Calculated properties

TiTaSi2 [No. 65], +1.6% equibiaxial strain in (010)
functional: LDA
density of states within about 0.2 eV of the Fermi level: 0.528 states/eV per atom
energy relative to the unstrained cell: 8.643 meV/atom
mean in-plane stress, positive in tension: 5.720 GPa

TiAl [P-3m1]
functional: PBEsol
density of states within about 0.2 eV of the Fermi level: 0.746 states/eV per atom
mean Fermi velocity: 3.782 10⁵ m/s
Drude plasma energy (mean over directions): 4.384 eV
Drude plasma energy (in the basal plane): 5.046 eV
Drude plasma energy (along c): 2.598 eV
resistivity times mean free path, ρλ (mean over directions): 10.98 10⁻¹⁶ Ω m²